First-principles data

Within r2SCAN+rVV10, CsPdSe (#12) is found to have a width of the hyperbolic region of 1.74 eV and a mean interband ε″ (800–2500 nm) of 0.96.